IrTe2, (100) film, about 10 Å thick by WC => near-Fermi-level density of states (DOS, window half-width ≈ 0.2 eV) 0.522 states/eV per atom
(100) Ni3Fe2 surface (C2/m), 7.1 Å film by LDA => near-Fermi-level density of states (DOS, window half-width ≈ 0.2 eV) 1.129 states/eV per atom, spin polarization near E_F -53.82 %, largest local magnetic moment (spin contribution) 2.735 Bohr magnetons
(100) Rh2BaAsP surface (I4mm), 4.0 Å film by PW91 => near-Fermi-level density of states (DOS, window half-width ≈ 0.2 eV) 1.050 states/eV per atom
SnPbNF (Pmm2), sheet, 2 layers by LDA => near-Fermi-level density of states (DOS, window half-width ≈ 0.2 eV) 0.304 states/eV per atom
(100) ordered TiSi0.5Ge0.5 surface (C2/m), 8.7 Å film by r2SCAN+rVV10 => near-Fermi-level density of states (DOS, window half-width ≈ 0.2 eV) 0.636 states/eV per atom
(110) ordered W0.5Mo0.5Si2 surface (Cmme), 3.9 Å film by rSCAN => near-Fermi-level density of states (DOS, window half-width ≈ 0.2 eV) 0.559 states/eV per atom
TaNb2C3 (P-3m1), (10-10) surface, 11.0 Å film by LDA => near-Fermi-level density of states (DOS, window half-width ≈ 0.2 eV) 0.394 states/eV per atom
1T-CoTe2, sheet, 3 layers by LDA => near-Fermi-level density of states (DOS, window half-width ≈ 0.2 eV) 0.576 states/eV per atom
(10-10) PtPd3Te4 surface (P-3m1), 10.8 Å film by PBEsol (remark: doubtful) => near-Fermi-level density of states (DOS, window half-width ≈ 0.2 eV) 0.501 states/eV per atom
(11-20) Al3CuTi surface (P3m1), 4.2 Å film by PBE => near-Fermi-level density of states (DOS, window half-width ≈ 0.2 eV) 0.758 states/eV per atom
HfZrN2 (P4/mmm) by LDA (VWN) => near-Fermi-level density of states (DOS, window half-width ≈ 0.2 eV) 0.311 states/eV per atom, average band velocity magnitude at E_F 10.22 10⁵ m/s
(110) zinc-blende BiGa surface, 6.7 Å film by PBEsol => near-Fermi-level density of states (DOS, window half-width ≈ 0.2 eV) 0.168 states/eV per atom